Simulation summary

Crystal & Space group & Case & Functional & Remark & Result \\
\hline
MgO & Fm-3m & Bi on Mg's site, charge +3 & r2SCAN & - & Bi self-force constant (same in all directions) 39.0 eV/Å² \\
OH-terminated m-HfO₂(001) (7.6 bridging OH nm⁻²) & - & surface Hf atom (bonded to 6 O, and to O of the adsorbate; 1.1 Å below the adsorbate-free surface's top heavy atom) beside the adsorbed product of the step O-HfCl3* + H2O → O-HfCl2(OH)* + HCl (earlier: HfCl4 binds at O-H and loses Cl as HCl), surface concentration Γ = 0.95 nm⁻² & HSE06 ΔSCF on r²SCAN+rVV10 geometries & its lab check passed, but had no case like this; the product may have lower forms; less sure for a transition metal in a compound & hafnium 4f7/2 core-electron binding energy shift (ΔCEBE) from the same level in the substrate 0.28 eV \\
(100) face of bare copper & - & ordered monolayer of the phosphonic acid C6H6F9O3P (R-PO(OH)2 → RPO3H* + ½ H2, R = 1H,1H,2H,2H-perfluorohexyl) & rev-vdW-DF2 & not checked against measurements; a small difference, which magnifies errors & reaction energy per additional molecule as coverage goes from 2.25 to 2.63 nm⁻² (negative if favourable) -2.3 eV; reaction energy per additional molecule as coverage goes from 2.63 to 3.16 nm⁻² (negative if favourable) -1.8 eV \\
4H-carborundum & - & substitutional Ga on the Si site paired with substitutional B on the C site (GaSi–BC), most favourable atomic arrangement for each defect charge & r2SCAN & the pair may not be bound; not checked against measurements & lowest principal value of the elastic dipole tensor for q = -2, EF = E_VBM (positive = expansive) 10.3 eV; elastic dipole tensor, middle principal component, q = -2, EF at VBM, positive if the defect expands the lattice 11.2 eV; highest elastic dipole principal value for the defect with charge -2, Fermi level at the top of the valence band (expansion positive) 19.2 eV \\
non-crystalline Ga-Zn oxide of metal composition Ga:Zn = 1:2 & - & O atom (bonded to 2 Ga and 2 Zn; to 1 Ga and 3 Zn without the defect; 3.55 Å from the defect) at an O vacancy (charge 0; the missing O was bonded to 2 Ga and 1 Zn; nearest metals Zn at 1.5 Å, Ga at 1.9 Å, Ga at 2.4 Å, Ga at 2.9 Å and Zn at 3.2 Å) & HSE06 on r²SCAN geometries & such values missed their lab check; a learned potential made the glass; includes a lasting rearrangement of the glass & nuclear quadrupole coupling constant C_Q of ¹⁷O 2.79 MHz \\
interstitial F at the asymmetric 52.2° grain boundary (3 -4 0)/(2 -11 10) (Σ75) in bcc Mo & - & site ranked 92 of 129 from the most stable by a learned potential, 0.67 solute atoms per nm² & PBEsol + Landauer transport & the same calculation in r2SCAN missed its lab check on pure metals' clean boundaries & change in specific resistance relative to the clean grain boundary 0.067 fΩ m²; resistance-area product 0.973 fΩ m²; average reflection probability R for electrons incident from the (3 -4 0) grain 54.5 %; average reflection probability R for electrons incident from the (2 -11 10) grain 53.8 %; G/A (Landauer) 0.5570 ×10¹⁵ S/m² \\
parallel bilayer of GaS with its upper layer shifted 1/6 of the cell's long diagonal from AbbA AbbA stacking & - & under a vertical pressure of 2 GPa, sites lettered from the bottom, anions in capitals, AbbA BccB is at 1/3 & r²SCAN+rVV10 & not checked against measurements & ΔE/ΔH relative to the AbbA BccB stacking 85.82 meV per unit cell; van der Waals gap (distance between facing atomic planes) 3.239 angstrom; electrostatic potential of the top vacuum region relative to the bottom one -3.1 mV \\
tetragonal Ru₂Al₃ & I4/mmm, tetragonal & C bound to the Al vacancy, Al vacancy plus C, lowest of the inequivalent sites, 4 Ru and 1 Al around it, vacancy formation energy included, C from diamond, removed Al relative to pure Al & r2SCAN & not checked against measurements & dissolution energy neglecting zero-point vibrations 2.76 eV \\
gas-phase abstraction Rh(MeCp)(chd) + CH3 → Rh(cyclo[CH2CHCHCHCHCH])(MeCp) + CH4 & - & chd: 1,3-cyclohexadiene & ωB97X-D3(BJ) & - & Hirshfeld atomic charge of rhodium in product 1 0.30 e; C–H internuclear separation for the new bond in the second-listed product 1.10 angstrom; MBO of the newly formed C–H bond in product 2 1.00; Hirshfeld charge on C in the second product -0.17 e \\
H loss from Ni(CH₂CHCH₂)₂* to give Ni(CH₂CHCH₂)(CH₂CHCH)* and H* on the Si-terminated (111) facet of NiSi₂ already carrying 5.2 I adatoms per nm² & - & slab cell with a surface area of 1.15 nm² & harmonic transition-state theory on rev-vdW-DF2 & this method missed its lab check on clean surfaces' barriers; may be too fast, as any rise to the separated fragments isn't counted & log10 k_fwd (s⁻¹) at 200 °C 5.2; log10 k_fwd (s⁻¹) at 300 °C 6.5; log10 k_fwd (s⁻¹) at 400 °C 7.5; log10(sr) at 300 °C, with sr the reactive sticking coefficient without blocking by the layer 0.0 \\
V_N near the Si₃N₄/GaN interface on the polar faces of GaN & - & 0.8 Å inside GaN from its N-polar (000-1) interface with Si₃N₄ (interface 2), bonded to 3 Ga and 1 Si & r2SCAN & one site in one model; one charge is only metastable; not converged with the cell's size; the same calculation in HSE06 missed its lab check & Et − Ev (-1/-2), GaN 2.52 eV; Et − Ev (-2/-3), GaN 2.77 eV \\
β-Si₃N₄(0001) with 6.0 OH/nm² and 6.0 NH/nm² & - & band of the N-H stretch of hydrogen-bonded NH bonded to two Si (one mode per cell) at the reacting site before the step O-H* + SiMe3(NMe2) → O-SiMe3* + HNMe2, 1.5 nm² per periodic cell & PBEsol & not checked against measurements; rough, from few k-points & IIR per cell (in-plane, x + y) 480 km/mol \\
reaction Ru(EtCp)(dmpd)* → Ru(cyclo[C(CH2CH3)CCHCHCH])(dmpd)* + H* on Ru(10-15) precovered with 5.9 O per nm² & - & 1.69 nm² cell, dmpd: 2,4-dimethylpentadienyl & harmonic transition-state theory on optB88-vdW//rev-vdW-DF2 & the same calculation in rev-vdW-DF2 missed its lab check on clean surfaces' barriers; the layer rearranges into a higher form than its reference, and a lower one may exist; the search may have missed a lower arrangement of the layer; may be too fast, as any rise to the separated fragments isn't counted & log10 k_fwd (s⁻¹) at 200 °C 3.5; log10 k_fwd (s⁻¹) at 300 °C 5.2; log10 k_fwd (s⁻¹) at 400 °C 6.3; log10(sr) at 300 °C, with sr the reactive sticking coefficient without blocking by the layer 0.0 \\
gas-phase dissociative ionization e⁻ + Zn(dmp)2 → Zn(dmp)⁺ + dmp + 2 e⁻ & - & dmp: 3-dimethylaminopropyl & ωB97M-V//ωB97X-D3(BJ) & not checked against measurements & thermochemical reaction threshold ΔE(0 K) 9.02 eV \\
shorted FeCAP made of (001)-oriented Pca21 Hf₀.₅Zr₀.₅O₂ and (111)-oriented, nitrogen-terminated TiN electrodes & - & ordered-alloy film 8 cation planes thick, rock-salt TiN strained to match it, abrupt single-domain model, polarization from the cubic fluorite reference, 1/2 fewer O per outermost cation at the top interface, P pointing toward the top interface & LDA on r²SCAN+rVV10 geometries & not checked against measurements; an electrode reconstructed; an electrode reconstructed in the reference capacitor; includes any change in the interface's reconstruction & uncorrected reaction energy for oxygen loss from the stoichiometric interface, referred to O₂ at 0 K 2.25 eV per O removed \\
bilayer of a-SiO₂ on top of a-InGaZnO₄ & - & O vacancy with added H and F (charge +2; 0.3 Å into the amorphous InGaZnO4 from the interface; nearest its centre are F at 1.0 Å, Si at 1.4 Å and O at 1.6 Å) in a stack & PBEsol on HSE06 geometries & atoms' shifts narrowly missed their lab check; one small model of the interface; includes a wider rearrangement of the stack & defect-induced initial-state ΔEB(Si 2p) for one atom at a distance of 1.4 Å from the defect center 1.15 eV; defect-induced initial-state ΔEB(O 1s) for one atom at a distance of 1.6 Å from the defect center 1.87 eV; defect-induced initial-state ΔEB(O 1s) for one atom at a distance of 2.5 Å from the defect center 0.81 eV; defect-induced initial-state ΔEB(O 1s) for one atom at a distance of 2.7 Å from the defect center 0.65 eV; defect-induced initial-state ΔEB(Zn 2p) for one atom at a distance of 2.7 Å from the defect center 0.64 eV; defect-induced initial-state ΔEB(O 1s) for one atom at a distance of 2.8 Å from the defect center 0.82 eV \\
non-crystalline Ga-Zn oxide of metal composition Ga:Zn = 1:5 & - & O atom (bonded to 4 Zn; 3.35 Å from the defect) at an O vacancy with one H 2.1 Å away (charge -1; as H on metal; the missing O was bonded to 1 Ga and 2 Zn; the metals nearest to the vacant site are Ga at 1.4 Å, Zn at 1.7 Å, Zn at 1.7 Å, Zn at 2.9 Å and Ga at 3.2 Å) & r2SCAN & not checked against measurements; a learned potential made the glass; metals trap two of the electrons, and in HSE06 such forms are almost never as stable as charge +1; without the cell's charged background, about 0.2 eV higher per unit of positive charge; with the core hole its sign may differ & O 1s binding energy shift without final-state effects, relative to the O average in the defect-free film -0.65 eV; O 1s binding energy shift in the initial-state approximation, relative to the same atom without the defect -0.08 eV \\
germanium-I & - & interstitial O paired with substitutional N (Oᵢ–N_Ge), total spin moment of 1 μB in the 0 charge state and 0 μB in the -1 charge state & DD-r²SCAN & - & ΔQ (0/-1) 3.70 amu^½ Å; max. atomic displacement, 0/-1 0.34 angstrom \\
Ga₂O₃ with an amorphous structure & - & O atom (bonded to 3 Ga; 3.19 Å from the defect) (the higher in shift of 2 such) at interstitial H (charge -1; as a hydroxyl; nearest metals Ga at 2.4 Å, Ga at 2.5 Å, Ga at 2.6 Å, Ga at 2.6 Å and Ga at 2.9 Å) & r2SCAN & not checked against measurements; a learned potential made the glass; metals trap two of the electrons; includes a lasting rearrangement of the glass; without the cell's charged background, about 0.2 eV higher per unit of positive charge; with the core hole its sign may differ & O 1s binding energy shift without final-state effects, relative to the O average in the defect-free film -0.11 eV; O 1s binding energy shift in the initial-state approximation, relative to the same atom without the defect 0.13 eV \\
hafnium zirconate & Pc, monoclinic & substitutional Y on the Hf site paired with substitutional Ta on the Hf site (YHf–TaHf), polar orthorhombic phase, Hf and Zr in alternate (001) planes, charge +1, spin 1/2, about C1 symmetry, nucleus: Y with 7 O at 2.15 to 2.42 Å, part of the defect, 4.64 Å from the atom with the most spin & PBEsol on HSE06 geometries & a lower, rearranged state exists; the isotropic part lacks core polarization & isotropic HFCC of ⁸⁹Y -1.40 MHz; A_dip(⁸⁹Y) (A∥ = A_iso + 2A_dip) -1.64 MHz \\
amorphous In-Ga-Zn oxide (In:Ga:Zn = 3:2:1) & - & O atom (of a hydroxyl; neighbours Ga at 2.05 Å (which has 5 O), In at 2.25 Å (3 O), In at 2.28 Å (6 O); H at 1.021 Å; 1.02 Å from the defect) at interstitial H (charge -1; as a hydroxyl; nearest metals Ga at 2.3 Å, Ga at 2.5 Å, In at 2.6 Å, In at 3.1 Å and In at 3.2 Å) & r2SCAN & such values missed their lab check; a learned potential made the glass; metals trap two of the electrons, and in HSE06 such forms are almost never as stable as charge +1; includes a lasting rearrangement of the glass; the sign means little, as η is near 1 & nuclear quadrupole coupling constant C_Q of ¹⁷O -5.17 MHz; electric-field-gradient (EFG) asymmetry η 0.94 \\
N substituting for C close to the interface of SiO₂ with the polar 4H-SiC surfaces & - & in 4H-SiC, 3.9 Å from Si-face SiO₂/4H-SiC(0001) interface 1, site coordinated by 4 Si & HISS & one site in one model; shallow levels aren't counted & equilibrium defect charge at EF − EV = 0, referenced to the 4H-SiC valence band 1 e; lowest-formation-energy charge state at the 4H-SiC conduction band minimum -1 e \\
C-type yttrium sesquioxide & - & substitutional N on the O site paired with substitutional N on the O site (NO–NO), charge +3, spin 1/2, about C1 symmetry, nucleus: N with 1 N at 1.18 Å and 3 Y at 2.42 to 2.78 Å, part of the defect, 1.18 Å from the atom with the most spin & HSE06 & - & isotropic ¹⁴N hfcc 7.81 MHz; ¹⁴N dipolar HFCC A_dip (A∥ = A_iso + 2A_dip) 23.6 MHz; CQ(¹⁴N) 5.13 MHz; EFG asymmetry (Vxx − Vyy)/Vzz 0.08; spin density integrated over the atom's Voronoi cell 0.429 electrons; site-projected net spin of s character (PAW sphere) 0.007 electrons \\
gas-phase ligand exchange MoCp2Cl2 + SiH3N(CH3)2 → Mo(N(CH3)2)Cp2Cl + SiH3Cl & - & - & PBE0-D3(BJ)//ωB97X-D3(BJ) & not checked against measurements; part of the path wasn't followed, so the barrier may be higher & H(TS) − ΣH(isolated starting reactants) at 298 K for step 1 of 2 on the singlet path 140.4 kJ mol⁻¹ \\
the reactant complex of the gas-phase ligand exchange Ga(CH3)3 + Si(CH3)3(N(CH3)2) → Ga(N(CH3)2)(CH3)2 + Si(CH3)4 & - & singlet & ωB97X-D3(BJ) & - & entropy difference ΔS vs. free reactants (298 K, 1 bar) -211.5 J/(mol K); overall charge on the first reactant's atoms by Hirshfeld (stockholder) partitioning -0.27 e \\
BiSbTe3 & P2/m & Sn on Sb's site, an ordered alloy & DD-RSH-CAM & this method missed its lab check & maximum stable charge state, q_max 0.00 e; lower end of the stable charge-state range -1 e \\
pre-reactive complex for gas-phase ligand exchange between MoO₂(CH₃)Br and Al(CH₃)₃ to form MoO₂(CH₃)₂ and Al(CH₃)₂Br & - & S = 0 & PW6B95-D3(BJ)//ωB97X-D3(BJ) & not checked against measurements & H(298 K) − ΣH(free reactants, 298 K) -86.6 kJ mol⁻¹ \\
two CdI₂-type ZnI₂ monolayers stacked antiparallel in AbC AcB stacking & - & stacking listed bottom to top, anions in uppercase & optB86b-vdW & not checked against measurements & electrostatic potential of the top vacuum region relative to the bottom one 8.1 mV; interlayer shear mode frequency in the rigid-layer approximation 12.5 cm-1; rigid-layer breathing mode frequency 24.2 cm-1; site-averaged interlayer electrostatic potential difference φ_upper − φ_lower 8.7 mV \\
BN & F-43m & interstitial B, net spin 0 μB at charge +1 and 1 μB at charge 0, in a metastable form at charge 0 & DD-r²SCAN & - & ε(+/0) − Ev 4.89 eV; Ec − ε(+/0) 1.79 eV \\
abstraction reaction GaF₃ + GeH₃ → GaF₂ + GeH₃F in the gas phase & - & - & PBE0-D3(BJ)//ωB97X-D3(BJ) & the same calculation in ωB97M-V missed its lab check on activation energies; the saddle lies below the separated products & ΔH‡(298 K) relative to separated reactants on the doublet surface -23.6 kJ mol⁻¹ \\
Ge-doped GaSb (F-43m, 2.7×10²⁰ cm⁻³, 1.56% of Sb sites substituted) & - & neutral dopant superlattice, r2SCAN+rVV10 cell parameters of the undoped host & r2SCAN & the same calculation in HSE06 missed its lab check & change in m_opt with SOC relative to without SOC (undoped host, RBA, matched hole density) 24 % \\
Co2PdTa4Se12 & C2/m & r2SCAN structure, axes b < a < c & LAK + Boltzmann transport with a constant relaxation time & the same calculation in r2SCAN missed its lab check on Hall coefficients for a constant mean free path; without dispersion, so weakly bound layers or chains may lie too far apart; its Fermi surface is small, so slight doping could change this greatly; may not be converged; so anisotropic that a polycrystal's value can lie far from the mean; numerically unsure, as it hardly conducts in one direction & direction-averaged initial slope dρ_H/dB of the ordinary Hall resistivity at 295 K (negative if electron-like) -232 ×10⁻¹⁰ m³/C \\